First-principles data

When a sheet of MoSeTe is calculated with PBE+SOC (remark: doubtful), the E_vac − E_CBM is 4.1 eV.
We ran PBE+D3(BJ) on a 2D slab of bismuth triselenide (Bi2Se3) and found that its E_vac − E_CBM is 5.0 eV.